singly positively charged ClV defect in cubic SiC with Sn on both a side site and a back site at a strain of (0%, +2%, −2%) | r2SCAN energies of spin-polarised determinants | singlet–triplet gap (ES − ET): 0.087 eV